{"formula": "Bi2Se3", "sg": "Pnma", "xc": "LDA", "largest Bi–ligand distance in the first coordination shell [Å]": 3.332}